DFT results

Q: What does rev-vdW-DF2 give for CHCHCCH(ads) on Mo(110)?
A: The d_min(C–Mo), adsorbate C to surface Mo is 2.16 Å, the longest C–H bond in the adsorbed species is 1.13 Å and the maximum C–C bond distance in the adsorbate is 1.45 Å.